First-principles data

α-cristobalite SiO2(101) with 4.9 single silanols per nm², Cl atom (in AlCl; bonded to Al) of reacted AlCl (turned into AlClHO (with OH from the slab, on O and Si)), coverage 0.61 per nm² by r2SCAN ΔSCF on r2SCAN+rVV10 geometries (remark: its lab check passed, but had no case like this; other products may be lower) → Cl 2p3/2 XPS peak position on a binding-energy scale zeroed at the adsorbate-free surface's vacuum level and calibrated with one measured line 204.67 eV
F adatom on MnP-type RhSi(010), one per surface cell, A = 142 Å² per surface cell by DFT (r2SCAN) → mean interatomic distance of bonded Si–F pairs linking added atoms and substrate 1.61 Å
vitreous InGaZnO₄, one H2O molecule, static geometry at the minimum-energy site of one simulation cell, centre 2.33 Å from the closest atom of the guest-free glass, closest contact H···O = 1.48 Å by r2SCAN+rVV10 (remark: a learned potential made the glass; bonds of the glass change; for the intact gas, which may also react with the glass) → 7th highest harmonic vibrational wavenumber of the guest in the rigid glass 430 cm⁻¹, 8th highest harmonic vibrational wavenumber of the guest in the rigid glass 350 cm⁻¹, 9th highest harmonic vibrational wavenumber of the guest in the rigid glass 150 cm⁻¹
water attack on cluster-modeled InP (In(OH)₂(H₂O)-PH₂) with In-P bond rupture in aqueous solution, 3 extra explicit H2O, pure water, hydrolysis reaction by B3LYP-D4/C-PCM (remark: this method missed its lab check; rough, as its top isn't a saddle; the metal has fewer neighbors than in many solids, so may react far more easily than its film; the metal may hold too few waters; ωB97M-V's barriers on metals are below measured ones) → ΔG(lower → upper point) at T = 25 °C using the barrier-determining pair from ωB97M-V 102.8 kJ mol⁻¹
O vacancy with 2 N in place of 2 O beside it near the interface of amorphous Al₂O₃ on amorphous InGaZnO₄, 0.2 Å into the a-InGaZnO₄ from interface 1 by HISS (remark: one site in one model; includes a wider rearrangement of the stack; an unsure charge correction; the same calculation in HSE06 missed its lab check) → thermodynamic transition level ε(+4/0) relative to the valence band maximum of amorphous InGaZnO₄ 3.11 eV
β-Si₃N₄(0001) (NH₂: 6.0/nm², NH: 6.0/nm²), reaction N-SiH2I* + H → N-SiHI* + H2 (hydrogen abstraction by a radical; following N-H* + SiH2I2 → N-SiH2I* + HI; the grafted Si is bonded to one NH of the surface), in-plane supercell area of 1.50 nm² by r2SCAN+rVV10 → vibrational zero-point energy of the separated products relative to the separated reactants 0.02 eV
bare cubic TaN(100), distorted, surface Ta atom (bonded to H and 5 N; 0.6 Å below the adsorbate-free surface's top heavy atom; one of 2 alike) beside intact adsorbed SiH4, coverage 0.65 per nm² by PBEsol ΔSCF on r2SCAN+rVV10 geometries (remark: its lab check passed, but had no case like this; the thin slab distorts; the surface is metastable, as it has a lower form; the slab is probably too thin, so it may be 0.4 eV off; at best metastable, as a reacted form is lower) → binding energy offset of the tantalum 4f7/2 photoemission peak from the substrate's own peak -0.28 eV
the gas-phase protolysis SiH(CH3)3 + HCOOH → SiH(CH3)2(OCHO) + CH4 by ωB97X-D3(BJ) → ΔS‡(298 K, 1 bar) relative to separated reactants on the singlet surface -168.8 J/(mol K), zero-point energy of the singlet transition state relative to the separated reactants -3.5 kJ mol⁻¹
Al(N(CH3)2)Cp adsorbed on Al-terminated Al3Ta(110) by optB88-vdW//rev-vdW-DF2 (remark: the same calculation in rev-vdW-DF2 missed its lab check) → formation energy ΔEf with respect to solid aluminum and gaseous CH₄, NH₃ and H₂ 5.31 eV
clean m-HfO₂(1̄11), Cl atom (bonded to 2 Hf of the surface) of reacted Si2Cl6 (split into Cl4Si2 (on Hf and O) and 2 × Cl (on Hf)), coverage = 0.76/nm2 by r2SCAN ΔSCF on r2SCAN+rVV10 geometries (remark: not checked against measurements; other products may be lower) → Cl 2p3/2 binding energy shift relative to Cl bonded to Si in gas-phase Si₂Cl₆ -2.99 eV, Cl 2p3/2 CLS in the initial-state approximation, relative to Cl bonded to Si in isolated Si₂Cl₆ molecules -1.54 eV, final-state contribution to the Cl 2p3/2 core-level shift relative to Cl bonded to Si in gas-phase Si₂Cl₆ -1.45 eV
amorphous phosphosilicate with a 1:8 phosphorus-to-silicon atom ratio (represented by Si₃₂P₄O₇₄), reaction P-O + HCl → P-Cl + H-O of one molecule with one P-O bond, one site chosen for a low-lying TS, d(P–O) = 1.6 Å, ∠P–O–P = 133°, 4 O on the attacked P, 2 P on the leaving O by PBE0-D3(BJ) on r2SCAN+rVV10 geometries (remark: the glass is a bond-switching model; the highest of 2 saddles; a higher saddle may lie on the way) → calculated electronic gap of the cell at k = 0 in the transition state (TS) 7.00 eV
clean Ni(100) surface after uptake of 1.0 N atoms/nm², surface area of 0.96 nm² per cell by rev-vdW-DF2//r2SCAN+rVV10 (remark: its electronic state is in doubt; r2SCAN+rVV10 missed its lab check on level shifts) → WF 5.26 eV, ΔΦ relative to the unmodified surface 0.06 eV
threefold-coordinated Ge atom bonded to two Ge and one O, close to the GeO₂/Ge(001) interface, 0.9 Å into the Ge from interface 1, total charge 0, reaction: Ge• + H2O → Ge-OH + H by r2SCAN+rVV10 (remark: one path at one site in one model; the released atom ends up bonded, not free; an end point may not be fully relaxed; the path dips below its start; not checked against measurements) → initial-state energy relative to the isolated neutral dangling bond and gas-phase H₂O -0.21 eV
gaseous SiMe3(hmds), hmds: bis(trimethylsilyl)amido by PBE0-D3(BJ) → Si-C bond length (central atom to ligand) 1.877 Å, Si-N bond length (central atom to ligand) 1.753 Å, q(Si) of the central atom, IAO 1.27 e, Bader charge of the central Si atom 2.92 e
SiF₃CH₃* → CH₃* + SiF₃* on Si-terminated NbSi₂(101̄2) by harmonic transition-state theory on r2SCAN+rVV10//rev-vdW-DF2 (remark: the same calculation in rev-vdW-DF2 missed its lab check on barriers; the surface itself rearranges; a much lower path may exist; DFT didn't follow the whole path) → log₁₀ of the forward rate constant kf (s⁻¹) at 200 °C -0.2, log₁₀ of the forward rate constant kf (s⁻¹) at 300 °C 1.8, log₁₀ of the forward rate constant kf (s⁻¹) at 400 °C 3.1, log10 of the reverse rate constant in s⁻¹ at 300 °C, per site at unit coverages -0.8, base-10 logarithm of the reactive sticking coefficient at 300 °C -11.0
Si–O bond-breaking reaction of HF with the zirconium silicate cluster Si(OH)₃-OZr(OH)₃ in water, plus 3 explicit H2O, etchant conc. 1 M, proceeding associatively by ωB97M-V/C-PCM//B3LYP-D4 (remark: this method missed its lab check; includes the metal's uptake of water; the metal may hold too few waters; forms with a further bridge, which can be much lower, were left out) → reactant-complex free energy at 25 °C, referenced to the free reactants -68.8 kJ mol⁻¹, activation free energy ΔG‡ from the isolated reactants to TS1 at 25 °C (H transfer with formation of the Si-F bond) -1.3 kJ mol⁻¹, relative Gibbs energy of the intermediate adduct (25 °C, separated reactants taken as zero) -48.9 kJ mol⁻¹, ΔG of TS2 vs. separated reactants (Si–O cleavage, 25 °C) -27.3 kJ mol⁻¹, Gibbs free energy of the product complex relative to the separated reactants at 25 °C -45.9 kJ mol⁻¹
Mo(N(CH3)2)4 adsorbed on Mo(111) by RPBE//rev-vdW-DF2 (remark: the same calculation in rev-vdW-DF2 missed its lab check) → adsorption energy ΔE_ads (exothermic negative) -0.41 eV, formation energy ΔEf with respect to solid molybdenum and gaseous CH₄, NH₃ and H₂ 10.52 eV
amorphous Al₂O₃ with 7.2 OH/nm², inhibitor layer of (dimethylamino)dimethyl(octyl)silane (bound by SiMe2(nOct)(NMe2) + H* → SiC10H23* + C2H7N), A = 1.11 nm² per cell by r2SCAN+rVV10 (remark: this method missed its lab check on layers' densities and losses; one patch of a glass that a learned potential made; the slab has a lower form) → incremental reaction energy per molecule from 0 to 0.9 molecules per nm² -1.64 eV, incremental reaction energy per molecule from 0.9 to 1.8 molecules per nm² -1.23 eV, incremental reaction energy per molecule from 1.8 to 2.7 molecules per nm² -1.24 eV, incremental reaction energy per molecule from 2.7 to 3.6 molecules per nm² -0.66 eV
rutile TiO₂–GeO₂ with (100) superlattice ordering, stress-free stack of alternating 1- and 3-cation-plane slabs, P2/m, ideal rutile coordinate system, evaluated for one domain at 0 K and constant strain by DFT (LDA) (remark: the same calculation in r2SCAN+rVV10 missed its lab check; undoped rutile TiO2 comes out much too soft) → ⟨εs⟩ 33.3, cross-plane static dielectric constant κ 18.9, static dielectric constant along a 18.9, εb(0) 20.8, total (ionic + electronic) dielectric constant in the c direction 60.1
Si(111) with one H on each top Si atom, etch step H2O2(g) → H2O (near the surface, with no covalent bond to it) + O (on its neighbour Si and the site's own Si), with the surface's Si-Si (the named bond) parted (the first reaction of H2O2 near the Si-Si back bond of (*Si)2SiF2; once the site has reacted with 1 HF), surface area of 1.15 nm² per cell by HSE06-D3(BJ)//r2SCAN+rVV10 (remark: r2SCAN+rVV10 missed its lab check on barriers; another bond may react more easily) → forward activation barrier starting from the adsorbed reactant 0.67 eV, relative energy of the transition state, with the separated reactants as zero 0.41 eV, activation energy of the reverse reaction 5.56 eV, effective activation energy Ea,eff (largest uphill climb from any state to a later one) 0.67 eV
the reaction SiH3Br* → SiH2Br* + H* on Si-terminated Mo5Si3(110) by harmonic transition-state theory on RPBE//rev-vdW-DF2 (remark: the barrier may be too low, as DFT didn't follow the whole path; it probably has a faster way to split) → log₁₀ of the forward rate constant kf (s⁻¹) at 200 °C 12.7, log₁₀ of the forward rate constant kf (s⁻¹) at 300 °C 12.7, log₁₀ of the forward rate constant kf (s⁻¹) at 400 °C 12.7, log10 of the reverse rate constant in s⁻¹ at 300 °C, per site at unit coverages 6.4, base-10 logarithm of the reactive sticking coefficient at 300 °C -0.1
gaseous CHClBr, name: bromochloromethyl radical by binary-encounter-Bethe (BEB) theory on Hartree-Fock orbitals with an ωB97M-V threshold (remark: not checked against measurements) → 70 eV total electron ionisation (EI) cross-section 9.16 Å², 100 eV total electron ionisation (EI) cross-section 8.75 Å², 200 eV total electron ionisation (EI) cross-section 6.72 Å², 500 eV total electron ionisation (EI) cross-section 3.84 Å², 1000 eV total electron ionisation (EI) cross-section 2.30 Å²
gaseous GaMe3(NHMe2), name: (dimethylamine)trimethylgallium by ωB97M-V//ωB97X-D3(BJ) → ΔE_relax (cation, neutral geometry → cation geometry) -1.05 eV
BCl₃ on unpassivated, bare Al(111), adsorbed as the whole molecule, 0.91 per square nanometre by r2SCAN+rVV10 → closest bonding distance of adsorbate Cl to surface Al 2.47 Å, closest bonding distance of adsorbate B to surface Al 2.22 Å, largest change in boron-chlorine bond length on adsorption 0.208 Å
the gas-phase dissociative electron attachment e⁻ + C3H6 → C2H3 + CH3⁻, parent molecule: propene by B2GP-PLYP-D3(BJ)//ωB97X-D3(BJ) (remark: not checked against measurements) → reaction threshold energy from thermochemistry at 0 K 4.29 eV
2H-AlN, K dopant on an Al site (K_Al), lowest formation energy configuration for each q by DD-r2SCAN (remark: the spin is unsure; not checked against measurements) → lowest principal value of the force dipole tensor at defect charge q = 0 (positive when it dilates the crystal) 18.5 eV, middle principal value of the elastic dipole tensor Pij at q = 0 (positive = expands the crystal) 22.6 eV, maximum eigenvalue of the elastic dipole tensor Pij for q = 0 (positive = expansive) 23.1 eV
cyclo[C(CHCH)CCHCHCHCH] adsorbed on Ru(10-15) by rev-vdW-DF2 → shortest interfacial C–Ru bond, adsorbate C to surface Ru 2.05 Å, shortest interfacial H–Ru bond, adsorbate H to surface Ru 1.95 Å, longest intra-adsorbate C-C bond length 1.47 Å, d(C–H) in the adsorbate 1.16 Å
gas-phase electron-impact dissociative ionization e + FeH₂(CO)₂ → FeH(CO)₂⁺ + H + 2e by B2GP-PLYP-D3(BJ)//ωB97X-D3(BJ) (remark: not checked against measurements; a ground state's spin is unsure; spin-contaminated; a structure keeps a stray imaginary mode) → reaction threshold energy from thermochemistry at 0 K 9.90 eV
solid Ir(C5Me5)(cod), molecular crystal, sp. gr. P21/c, Z(primitive) = 4, assumed isotypic with the Co analogue by r2SCAN+rVV10//rev-vdW-DF2 (remark: the same calculation in rev-vdW-DF2 missed its lab check on differences between like compounds) → ΔE_sub (static, no vibrations) 117.8 kJ mol⁻¹, latent heat of sublimation at 298 K, estimated by subtracting 2RT from the static energy 112.9 kJ mol⁻¹
amorphous Ta₂O₅ with 4.7 OH/nm², reaction C3H9Si* + H2O → C3H10OSi + H* at a full inhibitor layer of (dimethylamino)trimethylsilane (bound by SiMe3(NMe2) + H* → SiC3H9* + C2H7N; 3.9 per nm²), lateral cell area 1.27 nm², under 10 Pa of gas by transition-state theory on r2SCAN+rVV10 (remark: this method missed its lab check on layers' densities and losses; a higher saddle may lie on the way; one patch of a glass that a learned potential made; the loss may only thin the layer; the slab has a lower form; with estimated vibrations) → log10 of the site-normalized net reaction rate in s⁻¹ at 150 °C, with competing channels neglected -11.2, log10 of the site-normalized net reaction rate in s⁻¹ at 250 °C, with competing channels neglected -8.8, log10 of the site-normalized net reaction rate in s⁻¹ at 350 °C, with competing channels neglected -7.2, log10 of the site-normalized net reaction rate in s⁻¹ at 450 °C, with competing channels neglected -6.0
the gas-phase reaction Sr(OtBu)2 → Sr(OtBu) + OtBu by r2SCAN-D4//PBE0-D3(BJ) (remark: not checked against measurements) → bond dissociation enthalpy at 298 K 367.4 kJ mol⁻¹
SiGe (F-43m) with Bi on 3.7% of the Si sites (8.7×10²⁰ cm⁻³), ordered alloy, periodic array of neutral dopants, at the undoped r2SCAN lattice, no spin-orbit coupling by DFT (r2SCAN) (remark: not checked against measurements) → EF relative to the CB edge (undoped host, equal number of excess electrons, jellium countercharge) 0.260 eV